First-principles data

reaction cyclo[C(CH$_{3}$)(SiI)CHCHCHCH]* → cyclo[C(CH$_{3}$)(Si)CHCHCHCH]* + I* on Si-terminated ZrSi$_{2}$(021) (axes c < a < b) | harmonic transition-state theory on rev-vdW-DF2 (remark: this method missed its lab check on barriers) | log10(k$_{1}$/s⁻¹), forward step, T = 200 °C: 11.8 | log10(k$_{1}$/s⁻¹), forward step, T = 300 °C: 12.3 | log10(k$_{1}$/s⁻¹), forward step, T = 400 °C: 12.6 | log10 k$_{b}$ (s⁻¹ per site, unit coverages) at 300 °C: 1.7
bixbyite indium oxide, fluorine–vacancy defect pair (F$_{\mathrm{O}}$–V$_{\mathrm{In}}$), 6-coordinate In site, mean In–O bond length 2.19 Å, spin-only moments 1 μB (charge -1) and 0 μB (charge -2) | HISS (remark: one charge is never the lowest (negative U); the host also self-traps holes; such barriers missed their lab check, and real ones can be far lower) | Marcus barrier for hole capture in charge state -2: 0.14 eV
pristine Ru(0001), C atom (bonded to H and 2 C, and to Ru of the surface; one of 2 alike) of intact adsorbed pyridine, adsorbed at a surface density of 0.99 × 10¹⁴ per cm² | RPBE ΔSCF on r²SCAN+rVV10 geometries (remark: not checked against measurements) | core-level C 1s binding-energy shift (relative to C bonded to H and 2 C in gaseous pyridine, the lower in binding energy of 2 such, after adding the adsorbate-free surface's work function): -1.51 eV
CuAu-ordered AlAs$_{2}$Ga (P$\bar{4}$m2, tetragonal), interstitial silicon atom, ordered compound, μ$_{i}$ set to the pure elements | HSE06 (remark: a lower state may be missing; not checked against measurements) | charge-state -2 formation energy (E$_{F}$ at the VB maximum): 7.45 eV
P substituting for Mo at the coincidence interface of tetragonal MoSi2(110) with N-terminated WC-type TaN(0001), one solute atom per 0.71 nm², matched at 4:9 surface cells, rotated by 0.1°, TaN strained by 2.8% and 2.5% | r2SCAN (remark: not checked against measurements; an idealized interface, with no sites tried inside the TaN; the host has moments that may be an artifact; the fracture surfaces are metastable) | segregation energy at the TaN fracture surface relative to substitutional solute in bulk MoSi$_{2}$ (negative if favourable): -7.50 eV
methyl-terminated OSG (SiCOH) with Me/Si = 1.0 (Si$_{22}$C$_{22}$O$_{33}$H$_{66}$ cell), one Cl2 molecule, single-cell bottleneck, center-to-nearest-atom distance 2.22 Å in the pristine glass, closest approach 2.73 Å between Cl and H | rev-vdW-DF2 on r²SCAN+rVV10 geometries (remark: not checked against measurements; the glass is a bond-switching model; for the intact gas, which may also react with the glass; what the saddle joins is unconfirmed; the barrier is only a lower bound for its path; a lower path may be missing) | energy barrier for permeation from the gas phase to the highest saddle point on the most favourable path through the glass: 0.16 eV | energy barrier for diffusion along the easiest path through the glass (highest point minus lowest-energy site): 0.45 eV
amorphous In-Ga-Zn oxide (In:Ga:Zn = 2:3:1), O atom (bonded to 2 In, 1 Ga and 1 Zn; 2.64 Å from the defect) at interstitial H (charge -1; as H on metal; nearest metals Ga at 1.6 Å, Ga at 2.3 Å, Ga at 2.5 Å, Ga at 2.7 Å and Ga at 3.0 Å) | r2SCAN (remark: such values missed their lab check; a learned potential made the glass; usually not the lowest form at this charge) | ¹⁷O quadrupole coupling C_Q (eQV_zz/h): 3.43 MHz | electric field gradient asymmetry parameter: 0.55
amorphous mixed oxide of indium, gallium and zinc in the atomic proportions 4:1:1, O atom (bonded to 3 In and 1 Ga; to 4 In and 1 Ga without the defect; 3.05 Å from the defect) at interstitial H (charge +1; as a hydroxyl; nearest metals Zn at 2.3 Å, Ga at 2.5 Å, In at 2.6 Å, In at 3.4 Å and In at 3.4 Å) | HSE06 on r²SCAN geometries (remark: such values missed their lab check; a learned potential made the glass; includes a lasting rearrangement of the glass) | ¹⁷O quadrupole coupling C_Q (eQV_zz/h): 2.74 MHz
reaction HCOOH* → HCO* + OH* on Ir(111) precovered with 1.9 (MeCp) per nm², supercell area of 1.61 nm² | rev-vdW-DF2 (remark: this method missed its lab check on clean surfaces' barriers; the clean surface's cell may differ in width) | transition-state energy relative to that on the clean surface, both referenced to the gas phase: 0.05 eV
nickel (Fm$\bar{3}$m, cubic), interstitial iodine diffusion, ferromagnetic, at rest I takes a site of Ni and pushes that atom out, under 1 bar each of HI and H2, as if the solution stayed dilute and no compound formed | RPBE + harmonic transition-state theory (remark: not checked against measurements; the lowest interstitial has a host atom off its site, which may take a high barrier to reach; in the undisturbed crystal it would dissolve less, bind to vacancies more strongly and perhaps move faster; the small cell strains the interstitial, raising its energy; the small cell strains the saddle, raising its energy) | log10 permeability in atoms/(m·s) at 100 °C: -84.7 | log10 permeability in atoms/(m·s) at 400 °C: -39.2 | log10 permeability in atoms/(m·s) at 800 °C: -18.0
otherwise adsorbate-free Si(001)(2×1), band of the rock of SiH2 bonded to two Ge (one mode per cell) at the reacting site before the step SiH2* → SiH* + H* (bridging neighbouring atoms of two dimers in one row (Ge and Ge)), 2.4 nm² surface cell | r²SCAN+rVV10 (remark: not checked against measurements) | surface-normal component of the infrared intensity per cell: 0.7 km/mol
tetragonal strontium titanate, substitutional platinum on the titanium site, charge state +1, total spin 1/2, approximate point group C1 | HSE06 (remark: some of the distortion may be the host's own) | spin population summed over all O atoms: 0.56 electrons | spin population summed over all Pt atoms: 0.45 electrons | spin population summed over all Sr atoms: 0.00 electrons | spin population summed over all Ti atoms: -0.02 electrons
hydroxylated ZrO$_{2}$($\bar{1}$11) of the monoclinic phase, with 4.5 bridging OH groups per nm², reaction O-H* + Zr(NEt2)4 → O-Zr(NEt2)3* + HNEt2 (first ligand exchange), cell area 1.33 nm² | r²SCAN+rVV10 (remark: not checked against measurements) | net energy change from isolated reactants to isolated products: -2.82 eV | reaction energy from separated reactants to separated products at the most favorable site found: -2.93 eV | reaction energy from isolated reactants to adsorbed products (before desorption): -2.80 eV
reaction Al(CH3CH(CH2)CH3)2* + Ni(tmeda)Cl2* → Al(CH3CH(CH2)CH3)2Cl* + Ni(tmeda)Cl* on Al/Ni-terminated NiAl(110), tmeda: tetramethylethylenediamine | optB88-vdW//rev-vdW-DF2 (remark: this method puts whole depositions too far uphill) | ΔE$_{rxn}$ (species adsorbed separately): -1.13 eV
HZO (Pc, monoclinic), aluminum–scandium defect pair (Al$_{\mathrm{Hf}}$–Sc$_{\mathrm{Hf}}$), polar orthorhombic phase, Hf and Zr in alternate (001) planes, charge -1, spin 1/2, about C1 symmetry, nucleus: O with 1 Al at 1.99 Å, 1 Hf at 2.05 Å and 1 Zr at 2.19 Å, 2.33 Å from the atom with the most spin | HSE06 (remark: this charge is never the stable one) | oxygen-17 hyperfine interaction tensor eigenvalue closest to zero: -11.9 MHz | principal component of A(¹⁷O) with the second-largest magnitude: -12.6 MHz | ¹⁷O principal hyperfine coupling constant (largest in magnitude): -105 MHz | core correction A$_{1c}$ to the ¹⁷O Fermi-contact hyperfine coupling: 26.3 MHz
bare Co(0001), reaction F* + BF2* → BF3 (ligand's removal by a reducing agent's fragment; following BF3 → BF2* + F*; the grafted B is bonded to two Co of the surface), 0.84 nm² cell | r²SCAN+rVV10 | TS distance between the B and F atoms that become bonded: 1.86 Å | TS bond length of the shorter of the two B–Co bonds that are cleaved: 2.48 Å | TS bond length of the longer of the two B–Co bonds that are cleaved: 2.63 Å | length of the shortest of 3 scissile F–Co bonds in the TS geometry: 2.13 Å | TS bond length r(F–Co), longest of 3 bonds broken in the reaction: 2.28 Å | lower bound on ν$_{imag}$ at the transition state: 305 cm^-1
glassy Hf$_{2}$Si$_{2}$O$_{5}$N$_{2}$, reaction Si-N + HBr → Si-Br + H-N of one molecule with one Si-N bond, product end of the path, representative 1.72 Å Si–N bond, Si with 2 O and 2 N, departing N with 3 Si at 109° and 128° to the bond | r²SCAN+rVV10 (remark: a learned potential made the glass; other bonds change too; the molecule splits at another bond first; the attacked bond doesn't fully break) | Si–N distance for the scissile bond (attacked to departing atom): 1.88 Å | d(Si–Br) between the attacked atom and the Br from the molecule: 2.48 Å | internuclear distance r from the transferred H to the Br of the attacking molecule: 3.79 Å | distance between the leaving N and the transferred H: 1.05 Å
decomposition of SiHCl$_{3}$* to SiHCl$_{2}$* + Cl* over silicon-terminated NbSi$_{2}$(10$\bar{1}$2) with preadsorbed iodine (5.2 atoms/nm²), supercell area of 1.53 nm² | rev-vdW-DF2 (remark: this method missed its lab check on clean surfaces' barriers; the surface itself rearranges) | transition-state energy relative to the adsorbed reactant: 1.58 eV
reaction Ti(CH3)2Cp2* → Ti(cyclo[CCHCHCHCH])(CH3)2(Cp)* + H* on Si-terminated C54-TiSi2(111) precovered with 8.8 Si per nm², supercell area of 1.82 nm² | rev-vdW-DF2 (remark: this method missed its lab check on clean surfaces' barriers; a pose with a barely broken bond is lower; an adsorbed state may be short-lived; the search may have missed a lower arrangement of the layer) | transition-state energy relative to the adsorbed reactant: 0.84 eV
wurtzite GaN with Li on 12.5% of the cation sites and Ta on 12.5% of the cation sites, stress-free, one quasi-random Ga36Li6Ta6N48 cell, uniform polarization reversal through the layered hexagonal structure | r²SCAN+rVV10 | V/N$_{cation}$ at the transition state: 22.66 Å3 | (c/a)_TS: 1.392 | theoretical bandgap (at the transition state): 0.86 eV
amorphous mixed oxide of indium, gallium and zinc in the atomic proportions 5:1:3, O atom (bonded to 2 In and 2 Zn; 3.00 Å from the defect) at interstitial H (charge +1; as a hydroxyl; nearest metals Zn at 2.6 Å, In at 2.6 Å, In at 2.7 Å, In at 2.7 Å and In at 2.8 Å) | HSE06 on r²SCAN geometries (remark: such values missed their lab check; a learned potential made the glass) | ¹⁷O quadrupole coupling C_Q (eQV_zz/h): -1.80 MHz
Si at the coincidence interface of Ir(111) with Ti(0001), one solute atom per 1.02 nm², matched at 16:13 surface cells, rotated by 13.9°, Ti strained by 2.7% and 2.7% | RPBE (remark: the same calculation in r2SCAN missed its lab check; an idealized interface, with no sites tried inside the Ti; the interface's composition is only metastable; a lower structure may exist; the conductor would break within itself first) | solute-induced change in the work of separation per solute atom in the Rice-Wang model, solute on the Ir side after fracture (negative = embrittling): -0.65 eV
(101)-oriented alpha-cristobalite SiO$_{2}$ with 4.9 Q3 Si-OH surface sites per nm², band of the skeletal bend at C bonded to O and Ru (mixed with the skeletal bend at Ru bonded to seven C and O; skeletal bend at CH bonded to two C and Ru; the highest in wavenumber of 3 such; 2 modes per cell) at the reacting site after the step O-H* + RuCpEt(CO)2 → O-Ru(C5H5)(CO)2* + C2H6, 1.6 nm² surface cell | r²SCAN+rVV10 (remark: such values missed their lab check in r2SCAN+rVV10; the product may have lower forms) | intensity-weighted band centre (harmonic): 581 cm^-1 | ν̃_harm with H replaced by ²H: 561 cm^-1
α-quartz germanium dioxide (P3$_{1}$21, trigonal), substitutional nitrogen on the oxygen site, total spin moment of 2 μB in the +1 charge state and 1 μB in the 0 charge state | HSE06 (remark: the same atoms are lower as another defect) | generalised configuration coordinate offset ΔQ between the +1 and 0 charge states: 4.13 amu^½ Å | maximum ionic displacement between the +1 and 0 charge states: 0.40 Å